DFT-r2SCAN predicts that tetragonal ThPaGeTe (P4/nmm) has an average volume per atom of 26.1 A^3/atom.
DFT-r2SCAN predicts that Lu2Ir5InB2 (Cmmm) has an average volume per atom of 14.9 A^3/atom.
HSE06+D3 predicts that rhombohedral chromium(II) hydride (CrH$_{2}$) (R-3m) has an average volume per atom of 7.2 A^3/atom.
r²SCAN+rVV10 gives orthorhombic Ge$_{4}$S$_{5}$ (Immm) an average volume per atom of 19.3 A^3/atom.
DFT-r2SCAN predicts that Li16Cu5Ge5Te3 (R3m) has an average volume per atom of 15.9 A^3/atom.
DFT-r2SCAN gives Li2ZnSeS (P3m1) an average volume per atom of 17.9 A^3/atom.
DFT-r2SCAN gives trigonal NaFe(SeO$_{3}$)$_{2}$ (P-3m1) an average volume per atom of 15.9 A^3/atom.
r²SCANh predicts that rhombohedral Tl$_{2}$CaTe$_{2}$ (R-3m) has an average volume per atom of 35.3 A^3/atom.